orthorhombic CsCuO (space group Cmcm, orthorhombic) / r²SCAN+rVV10 / net spin moment: 0.0 μB/atom
monoclinic ScV2O6 (space group Cm, monoclinic) / r²SCAN+U (remark: the magnetic order is undecided) / maximum local magnetic moment: 0.69 μB / saturation magnetization: 0.10 T / E(lowest non-FM order) − E(FM): 0.0 meV per magnetic atom